LDA predicts that O<sub>8</sub>ScTa<sub>2</sub>Y [P2] ((001)-plane biaxial strain: +1.5%, cell clamped out of plane) (remark: doubtful) has a harmonic mean of the directional hole effective masses of 3.140 m_e.
WC predicts that AlGaO<sub>3</sub> [Cm] has a harmonic mean of the directional hole effective masses of 3.374 m_e.
rSCAN gives BaSr2Ti2SnO9 [P3m1] (+1% biaxial strain in the (11-20) plane) a harmonic mean of the directional hole effective masses of 1.238 m_e.
LDA gives Ge5SiN8 [I-4] (+2.4% biaxial strain in the (001) plane) (remark: doubtful) a harmonic mean of the directional hole effective masses of 1.496 m_e.
r²SCAN+rVV10 gives O<sub>4</sub>Pb<sub>3</sub>Zn [P4mm] (+1% uniaxial strain parallel to [100]) a harmonic mean of the directional hole effective masses of 1.539 m_e, a strain energy of 0.105 meV per atom and a σ (uniaxial, tension positive) of 0.148 GPa.
PBE gives ordered Hf<sub>0.25</sub>Zr<sub>0.75</sub>O<sub>2</sub> [P-4m2] (under biaxial strain of -0.75% in the (001) plane) a harmonic mean of the directional hole effective masses of 1.272 m_e, a strain energy of 2.301 meV per atom and an average of the two in-plane principal stresses (tension taken as positive) of -4.090 GPa.
PBE gives ordered CuGa<sub>0.5</sub>Al<sub>0.5</sub>O<sub>2</sub> [P-3m1] (remark: doubtful) a harmonic mean of the directional hole effective masses of 2.671 m_e.
GFN1-xTB (tight binding) gives WMoS3Se [R3m] (+3% biaxial strain in the (0001) plane) a harmonic mean of the directional hole effective masses of 1.267 m_e.
PBE predicts that ordered Sn<sub>0.25</sub>Ge<sub>0.25</sub>Si<sub>0.5</sub>O<sub>2</sub> [Pmmm] has a harmonic mean of the directional hole effective masses of 1.422 m_e.
r²SCAN+rVV10 predicts that Li2TaNbO6 [R3] (at 4 GPa) has a harmonic mean of the directional hole effective masses of 2.288 m_e.
revPBE predicts that BrI<sub>2</sub>In<sub>3</sub> [P-6m2] has a harmonic mean of the directional hole effective masses of 0.257 m_e.
PBEsol gives BaGaLaO<sub>4</sub> [I4mm] a harmonic mean of the directional hole effective masses of 1.583 m_e.
r²SCAN+rVV10 gives ordered GeS<sub>0.5</sub>Se<sub>0.5</sub> [P2<sub>1</sub>/c] a harmonic mean of the directional hole effective masses of 0.988 m_e and an E − E(Pm ordering) of -1.461 meV per atom.
PBEsol gives Sc3Al2N5 [R-3m] (+3% shear strain between [1-100] and [0001]) a harmonic mean of the directional hole effective masses of 0.443 m_e, a strain energy of 4.122 meV per atom and a stress in shear of 4.393 GPa.
PBEsol+U gives O<sub>4</sub>SiTi [I4<sub>1</sub>md] (lattice fixed to that of GeSiO<sub>4</sub>) a harmonic mean of the directional hole effective masses of 1.552 m_e.
PBE predicts that Ba3ZrTi2O9 [Amm2] (+3% biaxial strain in the (100) plane, other dimensions held) has a harmonic mean of the directional hole effective masses of 1.528 m_e and an average of the two in-plane principal stresses (tension taken as positive) of 5.385 GPa.
GFN1-xTB (tight binding) predicts that HfTi3O8 [C222] (+2.25% uniaxial strain along [100]) (remark: doubtful) has a harmonic mean of the directional hole effective masses of 1.418 m_e.
PBE predicts that NaLiTaNbO6 [R3] (+1% uniaxial strain along [1-100], other dimensions held) (remark: doubtful) has a harmonic mean of the directional hole effective masses of 3.229 m_e.
LDA predicts that Hf<sub>2</sub>O<sub>8</sub>SiTi [I-4m2] (under biaxial strain of -1% in the (001) plane) (remark: doubtful) has a harmonic mean of the directional hole effective masses of 6.076 m_e.
In experiments on AsGa (F-43m) at ambient pressure, the hole mass is 0.48 m_e (density-of-states). PBEsol gives AsGa (at p = 3 GPa) a harmonic mean of the directional hole effective masses of 0.097 m_e.
AM05 gives GaO<sub>3</sub>Sc [R3c] (lattice fixed to that of GaAlO<sub>3</sub>) a harmonic mean of the directional hole effective masses of 1.853 m_e.
PBE gives O<sub>3</sub>Rb<sub>2</sub>Sn<sub>2</sub> [R-3m] (under biaxial strain of +1% in the (0001) plane) (remark: doubtful: the differences between the cells may be largely numerical noise or rounding) a harmonic mean of the directional hole effective masses of 0.258 m_e.
LDA predicts that Cd<sub>2</sub>GeHfO<sub>6</sub> [R3] has a harmonic mean of the directional hole effective masses of 1.230 m_e.
r²SCAN predicts that HfMg<sub>4</sub>O<sub>8</sub>Si [C2/m] (at p = 4 GPa) (remark: doubtful) has a harmonic mean of the directional hole effective masses of 3.225 m_e.
PBEsol gives orthorhombic Cl<sub>2</sub>Pb ((001)-plane biaxial strain: +4.5%, cell clamped out of plane) a harmonic mean of the directional hole effective masses of 2.899 m_e, a strain energy of 18.57 meV per atom and an average of the two in-plane principal stresses (tension taken as positive) of 2.434 GPa.
PBE predicts that sinoite (N<sub>2</sub>OSi<sub>2</sub>) (+1% uniaxial strain parallel to [100]) has a harmonic mean of the directional hole effective masses of 2.198 m_e, a strain energy of 0.970 meV per atom and a σ (uniaxial, tension positive) of 2.752 GPa.
r²SCAN predicts that ZnInAlO4 [Imma] (+3.38% shear strain between [100] and [001]) (remark: doubtful) has a harmonic mean of the directional hole effective masses of 1.376 m_e.
PBE predicts that ordered NaTa<sub>0.5</sub>Nb<sub>0.5</sub>O<sub>3</sub> [Fm-3m] (remark: doubtful) has a harmonic mean of the directional hole effective masses of 1.641 m_e.
rev-vdW-DF2 predicts that GeZnO2 [P4mm] (remark: doubtful) has a harmonic mean of the directional hole effective masses of 0.882 m_e.
revTPSS predicts that CdMn2O4 [Fddd] (remark: doubtful) has a harmonic mean of the directional hole effective masses of 1.797 m_e.
LDA gives ordered Cd<sub>0.5</sub>Zn<sub>0.5</sub>Te [R3m] (under biaxial strain of +2% in the (0001) plane) a harmonic mean of the directional hole effective masses of 0.558 m_e, a strain energy of 6.562 meV per atom and an average of the two in-plane principal stresses (tension taken as positive) of 1.683 GPa.
PBE gives Cs3Bi7Se12 [Cm] (+2% uniaxial strain along [100], other dimensions held) a harmonic mean of the directional hole effective masses of 0.309 m_e.